Computed values

We ran DFT-PBEsol on monoclinic Ca2 Hg3 Mg1 O6 (C2/m) and found that its static dielectric constant is 8.